Calculated properties

monoclinic Mg2ZnHgSSe3 in Pm, #6
functional: PBEsol
hole mass (harmonic mean over directions): 0.247 m_e
shear modulus (Hill average): 17.18 GPa
Young's modulus (Hill average): 46.64 GPa
highest zone-centre vibration of the computed cell: 336.6 cm⁻¹
energy of mixing from Mg3HgSSe3 and Zn3HgSSe3 in the Pm structure: -8.486 meV/atom
Poisson's ratio (Hill average): 0.357

monoclinic Hf3ZrO8 in Pm, #6
functional: PBEsol
hole mass (harmonic mean over directions): 1.029 m_e
median energy of the optical transitions: 8.498 eV
energy of mixing from HfO2 and ZrO2 in the Pnma structure: 0.597 meV/atom

monoclinic InAl4PAs4 in Cm, #8
functional: r2SCAN
hole mass (harmonic mean over directions): 0.294 m_e

monoclinic Ca3In2As4 in C2/m, #12
functional: MS1
hole mass (harmonic mean over directions): 0.277 m_e